Computed values

At the r²SCAN level, an extra N atom in amorphous Ir45Ta55 (in one cell, at the most stable site, with nearby atoms Ta 2.16, Ta 2.16, Ta 2.18, Ta 2.20, Ta 2.21, Ta 2.22 Å away) (remark: a learned potential made the glass) shows a Bader charge of N of -1.78 e, a rough partial volume of N of 1.5 Å³ and a largest displacement of a host atom (one of Ta) of 0.20 Å.